Task: estimate the r2SCAN result for a (010) slab of monoclinic PdIrSi2 [P2_1/m] (7.0 Å film).
Answer: mean density of states in a window of roughly ±0.2 eV centred on E_F 0.426 states/eV per atom

Q: What does r²SCAN+SOC give for a (11-20) slab of hexagonal GaMg [P-6m2] (9.5 Å film) (remark: doubtful)?
A: The mean density of states in a window of roughly ±0.2 eV centred on E_F is 0.370 states/eV per atom.

Task: estimate the HSE12s result for a (101) slab of tetragonal YMg4Ca5 [P4/mmm] (11.4 Å film).
Answer: mean density of states in a window of roughly ±0.2 eV centred on E_F 0.933 states/eV per atom

Q: What does HSE06 give for a (11-20) slab of trigonal Sn2V4Nb3 [P-3m1] (9.0 Å film)?
A: The mean density of states in a window of roughly ±0.2 eV centred on E_F is 0.577 states/eV per atom.

Q: What does PBEsol give for orthorhombic InNi5 [Cmmm]?
A: The mean density of states in a window of roughly ±0.2 eV centred on E_F is 1.355 states/eV per atom, the degree of spin polarisation around E_F is -50.18 %, the Voigt–Reuss–Hill shear modulus is 74.83 GPa, the isotropic Young's modulus in the Voigt–Reuss–Hill (VRH) scheme is 198.7 GPa, the maximum local spin moment is 0.320 μ_B and the Voigt-Reuss-Hill Poisson ratio ν_VRH is 0.328.

Task: estimate the vdW-DF-C09 result for the (001) surface of K2OsBr6 [C2/m] (17.8 Å film).
Answer: mean density of states in a window of roughly ±0.2 eV centred on E_F 0.649 states/eV per atom, degree of spin polarisation around E_F -99.32 % and maximum local spin moment 1.311 μ_B

Q: What does HISS give for a (100) slab of tetragonal In4GeS3 [I4/mmm] (13.9 Å film)?
A: The mean density of states in a window of roughly ±0.2 eV centred on E_F is 0.211 states/eV per atom.

Task: estimate the r²SCAN+D3(BJ)-ATM result for Ti3Mo5 [C2/m].
Answer: mean density of states in a window of roughly ±0.2 eV centred on E_F 1.004 states/eV per atom